BF3 adsorbed on GaN(0001), with OH on three in four of the top Ga atoms and H2O on the rest, coverage 0.95 per nm², intact by r2SCAN+rVV10 (remark: the slab has an unscreened polarization field; the surface is metastable, as it has a lower form) -> energy cost of deforming the surface to its adsorbed geometry 0.92 eV, adsorbate deformation energy 1.81 eV, interaction energy between the distorted adsorbate and distorted surface -4.21 eV, non-local dispersion part of the adsorption energy -0.23 eV, change in vibrational zero-point energy (ZPE) due to adsorption 0.03 eV, top harmonic vibrational wavenumber of the adsorbate 1191 cm^-1
TSA/clean Cu(100), undissociated, 0.99 molecules/nm² by r2SCAN+rVV10 (remark: at best metastable, as a reacted form is lower in r2SCAN+rVV10) -> energy cost of deforming the surface to its adsorbed geometry 0.10 eV, adsorbate deformation energy 2.91 eV, interaction energy between the distorted adsorbate and distorted surface -4.61 eV, non-local dispersion part of the adsorption energy -0.55 eV
SiH3(NMe2) adsorbed on bare anatase TiO2(001), coverage 0.78 per nm², intact by r2SCAN+rVV10 (remark: the real surface's reconstruction is left out; the surface is metastable, as it has a lower form) -> energy cost of deforming the surface to its adsorbed geometry 1.17 eV, adsorbate deformation energy 2.74 eV, interaction energy between the distorted adsorbate and distorted surface -6.25 eV, non-local dispersion part of the adsorption energy -0.43 eV
SiH2(NHtBu)2 adsorbed on bare bixbyite In2O3(111), undissociated, 0.56 molecules/nm² by r2SCAN+rVV10 (remark: at best metastable, as a reacted form is lower in r2SCAN+rVV10) -> energy cost of deforming the surface to its adsorbed geometry 0.88 eV, adsorbate deformation energy 3.75 eV, interaction energy between the distorted adsorbate and distorted surface -6.69 eV, non-local dispersion part of the adsorption energy -0.86 eV